Computed values

crystal; system; functional; remark; thermodynamic threshold energy at 0 K [eV]
the gas-phase dissociative electron attachment e⁻ + CH2CN → CHCN + H⁻; parent molecule: cyanomethyl radical; B2GP-PLYP-D3(BJ)//ωB97X-D3(BJ); "not checked against measurements; spin-contaminated"; 3.94
gas-phase ion-pair formation e⁻ + Mg(vinyl)2 → Mg(vinyl)⁺ + C2H3⁻ + e⁻; -; ωB97M-V//ωB97X-D3(BJ); not checked against measurements; 9.06
dissociative electron attachment to gas-phase IrHCl3 yielding IrCl3⁻ + H; -; r²SCAN-D4//ωB97X-D3(BJ); "not checked against measurements; a ground state's spin is unsure"; -0.44
the gas-phase dissociative ionization e⁻ + OsO → Os⁺ + O + 2 e⁻; -; B2GP-PLYP-D3(BJ)//ωB97X-D3(BJ); "not checked against measurements; a ground state's spin is unsure; lacks the spin-orbit correction"; 13.50
breakup of a free Ge(CF3) molecule into atomic germanium and CF3⁻ on electron capture; -; ωB97M-V//ωB97X-D3(BJ); "not checked against measurements; an atom's spin-orbit lowering may be too small"; 0.79
the gas-phase dissociative ionization e⁻ + MoCp(CO) → Mo(CO) + Cp⁺ + 2 e⁻; -; B2GP-PLYP-D3(BJ)//ωB97X-D3(BJ); "not checked against measurements; a ground state's spin is unsure; spin-contaminated"; 12.75
dissociative (e,2e) reaction of gas-phase TaBr2 leading to neutral TaBr and the Br⁺ ion; -; r²SCAN-D4//ωB97X-D3(BJ); "not checked against measurements; includes a large, rough spin-orbit shift; a ground state's spin is unsure"; 16.64
gas-phase reaction e + SiCl3(OH) → OH⁺ + SiCl3 + 2e; -; r²SCAN-D4//ωB97X-D3(BJ); not checked against measurements; 18.26
gas-phase dissociative attachment (e + W(CO)4(PH3) → CO + W(CO)3(PH3)⁻); -; PBE0-D3(BJ)//ωB97X-D3(BJ); not checked against measurements; 0.52
the gas-phase dissociative ionization e⁻ + ZrCl(OH) → Zr(OH) + Cl⁺ + 2 e⁻; -; r²SCAN-D4//ωB97X-D3(BJ); "not checked against measurements; a ground state's spin is unsure"; 18.44
gas-phase DEA reaction SeOF + e⁻ → SeF + O⁻; -; PBE0-D3(BJ)//ωB97X-D3(BJ); not checked against measurements; 2.98
the gas-phase dissociative electron attachment e⁻ + GaF2Br → GaFBr + F⁻; -; PBE0-D3(BJ)//ωB97X-D3(BJ); not checked against measurements; 1.72